LaTa$_{8}$N (I4mm, No. 107) was studied in r²SCAN, where its net magnetization equals 0.00 μB per atom.